Relaxed structures from a DFT study of Zr on Al's site next to a vacancy of Al in AlN (P63mc)

They can include metastable forms, forms that only their symmetry keeps from distorting, and reference structures, such as a clean host or a free molecule. Many lattices were held, and may come from another functional. Learned potentials proposed many of the starting structures, and made any amorphous part.

A supercell with the defect (78 Al, 80 N and 1 Zr atoms, charge -2), relaxed in r2SCAN:
159
Lattice="-12.4285 0 0 6.2142 -5.3817 9.9579 -1.5536 13.4542 0" pbc="T T T"
Al -12.409 1.788 0.011
Al -9.315 1.791 0.009
Al -10.873 4.483 0.004
Al -7.772 4.492 0.01
Al -4.662 4.499 0.002
Al -1.54 4.495 0.006
Al -9.324 7.181 0.017
Al -6.221 7.182 0.01
Al -3.104 7.175 0.008
Al -7.775 9.865 0.009
Al -4.663 9.861 0.007
Al -1.531 9.857 0.047
Al -3.094 12.545 0.002
Al -12.417 12.552 0.008
Al -9.315 12.554 0
Al -12.417 7.196 0.051
Al -10.875 9.868 0.06
N -3.108 1.793 1.835
N -10.878 -0.897 1.885
N -7.755 -0.898 1.878
N -4.66 -0.9 1.879
N -1.559 -0.905 1.897
N -9.315 1.786 1.905
N -6.214 1.796 1.879
N 0.012 1.793 1.907
N -10.869 4.473 1.9
N -7.77 4.485 1.903
N -4.669 4.492 1.9
N -1.544 4.481 1.899
N -9.323 7.166 1.89
N -6.222 7.177 1.906
N -3.113 7.171 1.902
N -10.885 9.862 1.947
N -7.769 9.873 1.884
N -4.67 9.863 1.895
N 0.007 7.188 1.958
N -1.537 9.857 1.954
Al -10.867 0.881 2.51
Al -7.759 0.881 2.5
Al -4.653 0.898 2.452
Al -1.563 0.902 2.455
Al -9.315 3.576 2.497
Al -6.216 3.582 2.485
Al -3.11 3.574 2.454
Al 0.005 3.583 2.494
Al -10.856 6.271 2.494
Al -7.779 6.284 2.514
Al -4.67 6.281 2.498
Al -1.56 6.271 2.49
Al -6.236 8.976 2.508
Al -3.119 8.968 2.489
Al -7.773 11.657 2.491
Al -4.668 11.66 2.483
Al -1.545 11.674 2.488
Al -9.325 8.972 2.574
Al -10.867 11.661 2.571
Al 0.032 8.986 2.685
N -6.205 -1.789 4.388
N -3.113 -1.783 4.386
N -0.022 -1.754 4.374
N -9.323 -1.579 4.356
N -7.731 0.928 4.392
N -4.656 0.895 4.367
N -1.569 0.914 4.368
N 1.527 0.931 4.404
N -9.31 3.565 4.394
N -6.2 3.583 4.384
N -3.124 3.569 4.365
N -0.006 3.589 4.394
N -7.751 6.227 4.406
N -1.603 6.213 4.374
N 1.575 6.228 4.378
N -4.667 6.28 4.394
N -9.156 8.853 4.359
N -6.198 8.974 4.395
N -3.176 8.969 4.372
N -0.185 8.856 4.571
Al -0.017 7.062 4.91
Al -1.649 9.906 4.91
Al -7.786 -0.905 4.973
Al -4.673 -0.895 4.973
Al -1.567 -0.873 4.968
Al 1.577 -0.9 4.972
Al -9.311 1.765 4.977
Al -6.197 1.797 4.976
Al -3.12 1.79 4.968
Al -0.013 1.797 4.974
Al -1.577 4.448 4.972
Al -7.757 4.459 4.985
Al -4.661 4.487 4.968
Al 1.569 4.454 4.982
Al -9.312 7.188 4.975
Al -6.231 7.183 4.976
Al -3.11 7.182 4.965
Al -7.805 9.85 4.972
Al -4.69 9.878 4.98
N -0.174 -3.45 6.818
N 0.029 6.94 6.816
N -6.158 -3.577 6.884
N -3.127 -3.573 6.879
N -4.658 -0.883 6.88
N 1.544 -0.884 6.894
N -7.72 -0.842 6.889
N -1.586 -0.848 6.872
N -6.193 1.815 6.882
N -3.123 1.799 6.874
N -0.01 1.792 6.879
N 3.122 1.78 6.89
N -1.575 4.439 6.873
N 1.581 4.424 6.884
N -7.755 4.467 6.889
N -4.656 4.491 6.871
N -9.31 7.152 6.897
N -6.207 7.172 6.885
N -3.091 7.185 6.872
Zr 0.083 9.011 7.032
N 3.303 -3.475 7.153
Al -6.21 -1.794 7.464
Al -3.113 -1.782 7.466
Al -0.036 -1.718 7.471
Al 3.155 -1.709 7.467
Al -7.737 0.918 7.48
Al -4.664 0.899 7.479
Al -1.57 0.922 7.472
Al 1.552 0.905 7.466
Al -6.198 3.594 7.486
Al -3.126 3.579 7.48
Al -0.001 3.577 7.467
Al 3.132 3.563 7.485
Al -1.567 6.223 7.461
Al 1.601 6.205 7.473
Al -7.755 6.262 7.476
Al -4.653 6.279 7.469
Al -9.228 8.963 7.47
Al -6.203 8.971 7.472
Al -3.148 8.985 7.467
N 1.531 -4.5 9.32
N -1.555 6.266 9.347
N -4.643 -4.489 9.371
N -1.558 -4.484 9.357
N 4.715 -4.513 9.391
N -6.207 -1.796 9.373
N -3.104 -1.792 9.369
N -0.007 -1.778 9.368
N 3.113 -1.733 9.39
N -4.665 0.9 9.381
N -1.558 0.905 9.369
N 1.548 0.915 9.371
N 4.68 0.918 9.39
N -6.201 3.591 9.384
N -3.117 3.588 9.374
N -0.003 3.588 9.364
N 3.121 3.588 9.389
N -7.753 6.257 9.378
N -4.652 6.27 9.365
N 1.562 6.265 9.366
Al 3.114 -3.586 9.826
Al 0.009 -3.593 9.931
Al -0.003 7.18 9.929
